DFT results

NbAlCo4 (F-43m) | TM (remark: doubtful) | E$_{f}$ -0.21 eV/atom
CdInAlSe4 (I-4) | PBEsol | E$_{f}$ -0.66 eV/atom
BaIn$_{2}$ (Imma) | PET-OMAD-S (machine-learned potential) | E$_{f}$ -0.52 eV/atom
BaScNi2Si2 (P4mm) | PBEsol | E$_{f}$ -0.59 eV/atom
AgInSn (Pmc21) | PET-OMat-S (machine-learned potential) | E$_{f}$ 0.00 eV/atom
In$_{3}$Ga$_{2}$Sb$_{3}$Te$_{3}$ (Pmm2) | optB88-vdW (remark: doubtful: it includes the strain energy of another functional's geometry) | E$_{f}$ -0.17 eV/atom
scandium orthoaluminate (ScAlO$_{3}$) (Pmc2$_{1}$) | LDA | E$_{f}$ -3.57 eV/atom
TiMoN (Imma) | PBEsol | E$_{f}$ -0.96 eV/atom